| Compound | Space group | Case | Functional | Remark | Result |
|---|---|---|---|---|---|
| amorphous In-Ga mixed oxide with a molar In-to-Ga ratio of 1:2 | - | O atom (bonded to 1 In and 2 Ga; 3.17 Å from the defect) at an O vacancy (charge 0; the missing O was bonded to 1 In and 2 Ga; nearest metals Ga at 1.6 Å, Ga at 1.7 Å, In at 2.2 Å, In at 3.3 Å and Ga at 3.5 Å) | r²SCAN | such values missed their lab check; a learned potential made the glass | nuclear quadrupole coupling constant C_Q of ¹⁷O 5.92 MHz; η_Q 0.08 |
| the aqueous cleavage of the Si-N bond of Si(NH2)2F-NHSiH3 (a cluster model of silicon nitride) by water | - | 4 further explicit waters, in pure water, associative path | ωB97M-V/SMD//B3LYP-D4 | this method missed its lab check | IM3 adduct electronic energy (vs. free reactants) -98.2 kJ mol⁻¹; ΔE_el(TS4, H transfer) vs. separated reactants -30.7 kJ mol⁻¹; electronic energy change from the separate reactants to the fourth intermediate (adduct) -44.6 kJ mol⁻¹; electronic energy of the fifth transition state relative to the separated reactants (H transfer) -42.7 kJ/mol; ΔE_elec(separated reactants → adduct IM5) -70.9 kJ mol⁻¹; electronic energy of the sixth transition state relative to the separated reactants (Si-N breaks) -54.2 kJ/mol |
| Al-terminated θ-CuAl2(110) under a thin melt-quenched SiO2 layer deposited with about 4 extra O atoms per nm² | - | layer of 43 atoms per nm², mean of 2 samples, cut with its top layer 1.35 Å above the next (Al) layer, termination variant 1, 163 Å² surface cell | r²SCAN + Boltzmann transport | this method missed its lab check on pure metals; a learned potential made the layer | fraction of drift momentum lost in surface scattering, 1 - p (0 if specular) 0.747; Δρ·d per surface, thick-film limit, averaged over current directions 9.78 μΩ cm nm; one surface's contribution to (ρ − ρ_0)d in a thick film with current along [001] 8.84 μΩ cm nm; one surface's contribution to (ρ − ρ_0)d in a thick film with current along [1-10] 10.73 μΩ cm nm |
| hydroxylated β-Ga₂O₃(010) (initially 5.8 terminal and 5.8 bridging OH/nm²) with 2.9 OH/nm² replaced by F | - | 1.37 nm² slab cell | r²SCAN+rVV10 | - | mean net atomic charge (Bader) before modification, surface Ga that gains 1 added F neighbors 2.00 e; mean atoms-in-molecules (AIM) Bader charge after the modification for surface Ga having 1 added F in its coordination shell 2.04 e; average backbond length to O before the modification for surface Ga bound to 1 of the added F (intact backbonds only) 1.939 angstrom; post-modification average Ga–O back-bond distance (unbroken bonds) at surface Ga sites with 1 added F 1.930 angstrom |
| 3C-silicon carbide | F-43m, #216 | Bi substituting for C, +1 charge state, 1 × 10²⁰ defects per cm³, excluding phonon scattering by free carriers | r²SCAN + T-matrix and Boltzmann transport | this method missed its lab check on dopants that give free carriers; the defect's scattering is probably a little low | κ_ph at 300 K for a 20 nm phonon-boundary scattering length 28.3 W/m·K; κ_ph at 300 K for a 100 nm phonon-boundary scattering length 59.8 W/m·K; κ_ph at 300 K for a 1000 nm phonon-boundary scattering length 90.7 W/m·K |
| isolated Br atom on suspended monolayer h-BN with one N monovacancy | - | the relaxed defect's two sides differ, and one is called the upper | transition-state theory on r²SCAN+rVV10 | not checked against measurements; the atom probably desorbs more easily than it passes; assumes that the spin changes freely; rough, by a factor of ten or more; no tunnelling | log10 of the rate of crossing the barrier through the sheet in s⁻¹ (from where it lands from above, 25 °C) -99.1; log10 of the prefactor for crossing the barrier through the sheet in s⁻¹ (from where it lands from above, 25 °C) 11.5; log10 of the rate of crossing the barrier through the sheet in s⁻¹ (from where it lands from above, 400 °C) -37.4; log10 of the prefactor for crossing the barrier through the sheet in s⁻¹ (from where it lands from above, 400 °C) 11.5 |
| amorphous Ta₂O₅ surface with an OH density of 4.7 nm⁻² | - | reaction O-H* + MoO2Cl2 → O-MoO2Cl* + HCl at a full inhibitor layer of (dimethylamino)trimethylsilane (bound by SiMe3(NMe2) + H* → SiC3H9* + C2H7N; 3.9 per nm²), less one molecule per cell,, at a gas pressure of 10 Pa, in a 1.27 nm² simulation cell | transition-state theory on r²SCAN+rVV10 | not checked against measurements; one patch of a glass that a learned potential made; the slab has a lower form; with estimated vibrations | k_B T² d ln k/dT for the reaction from the adsorbed state at 400 °C 0.84 eV; log10 of the prefactor of the reaction from the adsorbed state in s⁻¹ at 400 °C 13.2; log10 k_fwd (k_fwd in s⁻¹, adsorbed reactant) at 400 °C 6.9; log10 of the backward rate constant (s⁻¹) at 400 °C 9.6; log10 of the reactive sticking probability at 400 °C -4.6 |
| Si(100)-(2×1) with H-Si-Si-H surface dimers | - | reaction Si-H* + SiH2(NEt2)2 → Si-SiH2(NEt2)* + HNEt2 (ligand exchange on a hydrogen-ended surface), in-plane supercell area 1.18 nm² | r²SCAN+rVV10 | not checked against measurements; the by-product is still bonded | pre-desorption reaction energy, from separated reactants to adsorbed products 0.10 eV; E_des of the gaseous product 0.02 eV |
| Sc-doped antipolar orthorhombic Pbca HfO₂ with 6.25% Sc on the cation sites and 1.56% charge-compensating O vacancies on the O sites | - | epitaxially strained to the (001) plane of the polar phase at -3% biaxial strain, in its own lowest-energy orientation, single Hf₃₀Sc₂O₆₃ SQS | r²SCAN+rVV10 | not checked against measurements | energy above the polar Pca2_1 film -91.4 meV per formula unit |
| iridium | Fm-3m, #225 | bound vacancy–bromine pair, equilibrium vacancies, 1 bar HBr + 1 bar H₂, compound formation excluded | r²SCAN+rVV10 on rescaled r²SCAN geometries | not checked against measurements | log₁₀ c_eq (dissolved Br atoms per host atom, T = 100 °C) -74.6; log₁₀ c_eq (dissolved Br atoms per host atom, T = 400 °C) -43.0; log₁₀ c_eq (dissolved Br atoms per host atom, T = 800 °C) -28.3 |
| a-In–Ga–Zn–O with cation ratio In:Ga:Zn = 1:2:1 | - | O atom (neighbours Ga at 1.86 Å (which has 4 O), In at 2.16 Å (6 O), In at 2.17 Å (6 O)), quenched structure 3, no defects, broadening of 1 eV, energy axis shifted so the ZnO peak matches experiment | r²SCAN with half a core hole | not checked against measurements; a learned potential made the glass | oxygen K-edge photoabsorption cross section at peak 1 of 2 1.00 Mb; O K-edge XAS intensity at the top of peak 2 of 2 (as a cross section) 1.19 Mb |
| clean Ru(0001) | - | reaction C5H7O2* + NH3 → Hacac + NH2* at a full inhibitor layer of acetylacetone (enol) (bound by Hacac → C5H7O2* + ½ H2; 2.5 per nm²), in-plane cell area 1.57 nm² | rev-vdW-DF2//r²SCAN+rVV10 | r2SCAN+rVV10 missed its lab check on layers' densities and losses; a higher saddle may lie on the way | E_TS − E_IS, with the adsorbed state as initial state (IS) 1.36 eV; saddle-point energy relative to the isolated reactants 0.70 eV |